monoclinic C₃H₉ClSi (space group No. 11), (100) in-plane biaxial strain of +1%
functional: r2SCAN+D3(BJ)
remark: doubtful
hole effective mass mh* harmonically averaged over directions: 2.130 m_e

monoclinic AgYTeSe (space group No. 10)
functional: DFT-r2SCAN
hole effective mass mh* harmonically averaged over directions: 0.255 m_e

Li2CN2 (space group I4/mmm)
functional: optB88-vdW
hole effective mass mh* harmonically averaged over directions: 1.139 m_e

CuPS3 (space group P42/mnm)
functional: GAM
hole effective mass mh* harmonically averaged over directions: 1.534 m_e

triclinic Sr₄PSbICl (space group No. 1)
functional: SG4
hole effective mass mh* harmonically averaged over directions: 0.508 m_e

PtZnC4N4 (space group P42/mcm), at 3 GPa
functional: MS2
hole effective mass mh* harmonically averaged over directions: 7.706 m_e

orthorhombic KCO₂H (space group No. 63), (100) in-plane biaxial strain of +2%
functional: DFT-PBEsol
hole effective mass mh* harmonically averaged over directions: 2.180 m_e
median optical transition energy: 11.76 eV
elastic strain energy: 0.721 meV/atom
avg. in-plane stress (+ = tension): 0.639 GPa

BSe (space group R-3m), at 4 GPa
functional: rev-vdW-DF2
hole effective mass mh* harmonically averaged over directions: 0.449 m_e

wolframite-type gallium orthotantalate, (001) in-plane biaxial strain of +3%
functional: DFT-PBEsol
remark: doubtful
hole effective mass mh* harmonically averaged over directions: 1.587 m_e

triclinic C₁₁H₂₀N₂Se₃ (space group No. 1)
functional: r2SCAN+D3(BJ)
remark: doubtful
hole effective mass mh* harmonically averaged over directions: 5.455 m_e

triclinic C₉H₆FNO₃Se (space group No. 2)
functional: r2SCAN+D3(BJ)-ATM
remark: doubtful
hole effective mass mh* harmonically averaged over directions: 3.455 m_e

monoclinic K₂RbFrCl₄ (space group No. 10)
functional: SCAN+rVV10
remark: doubtful
hole effective mass mh* harmonically averaged over directions: 1.663 m_e

orthorhombic Mg₈SeTe₇ (space group No. 25), +4.5% [010] uniaxial strain
functional: mTASK
hole effective mass mh* harmonically averaged over directions: 0.597 m_e

SrCdYTaO6 (space group F-43m)
functional: DFT-r2SCAN
remark: doubtful
hole effective mass mh* harmonically averaged over directions: 0.619 m_e

rhombohedral cadmium metatitanate
functional: DFT-r2SCAN
remark: doubtful
hole effective mass mh* harmonically averaged over directions: 1.426 m_e

monoclinic Cd₄Pb₄Se₂Te₃S₃ (space group No. 6)
functional: DFT-PBEsol
hole effective mass mh* harmonically averaged over directions: 0.461 m_e